Computed values

Formula; Case; Method; Remark; Result
CH2CH2CH2CHCH ring adsorbed on Pt(111); -; r2SCAN+rVV10//rev-vdW-DF2; the same calculation in rev-vdW-DF2 missed its lab check; "adsorption energy (negative if bound) -2.02 eV; formation energy (against CH4(g) and H2(g)) 3.41 eV"
wurtzite ZnO doped with Ce (2.08% of cation sites), charge-compensated by cation vacancies (2.08% of cation sites); stress-free, one quasi-random Zn46CeO48 cell; LDA; not checked against measurements; electromechanical coupling kt² 8.3 %
bare w-ZnO(10-10); O atom (bonded to C, and to Zn of the surface) of intact adsorbed HCOOH, coverage 0.75 per nm²; r2SCAN on r2SCAN+rVV10 geometries; at best metastable, as a reacted form is lower; "Bader charge of O (ground state) -1.26 e; Bader charge of O (with the core hole, counting its charge) -0.72 e; adsorbate's gain of Bader electrons with the core hole (which overstates the charge transfer) 0.35"
C replacing O, plus added H, near the interface of an amorphous HfO2 layer on amorphous InGaZnO4; 6.7 Å into the amorphous InGaZnO4 from interface 1; HSE; "one site in one model; the passivant doesn't stay bonded at the defect"; net spin moment (charge state +5) 0.00 μB
reaction AlH(N(CH3)2)2* → AlH(N(CH3)2)* + N(CH3)2* on Al-terminated Ni2Al3(10-11); -; rev-vdW-DF2; this method puts whole depositions too far uphill; reaction energy (each species adsorbed separately) 0.15 eV
tantalum-doped R3m InGaZnO4 with a dopant concentration of 1.4×10²¹ cm⁻³ (11.1% of the gallium sites); crystal with Ga and Zn in separate layers, periodic array of neutral dopants, at the undoped r2SCAN lattice, site symmetry m, no spin-orbit coupling; r²SCAN; "the same calculation in HSE06 missed its lab check; another form is close in energy, and other methods may prefer it"; "Fermi level above the valence band edge 3.623 eV; rise of the absorption edge 1.881 eV; optical effective mass of the electrons 0.650 m_e; unscreened plasma energy 2.40 eV"
β-Si3N4(0001) with NH2 and NH coverages of 6.0 and 6.0 nm⁻²; "band of the bend of NH bonded to two Si (mixed with the torsion of NH2 bonded to Si; the 3rd highest in wavenumber of 3 such; one mode per cell) at the reacting site before the step N-HfCl3* + NH3 → N-HfCl2(NH2)* + HCl (earlier: HfCl4 binds at N-H and loses Cl as HCl), 1.5 nm² cell"; r2SCAN+rVV10; such values missed their lab check in r2SCAN+rVV10; "harmonic wavenumber 692 cm-1; harmonic wavenumber with D in place of H 492 cm-1"
bare Ir(111) facet; "reaction OMe* → H2C=O* + H* (ligand's decomposition on a metal; following MeOH → OMe* + H), 1.02 nm² cell"; r2SCAN+rVV10; -; "zero-point correction to the activation barrier -0.16 eV; zero-point correction to the reaction energy -0.14 eV"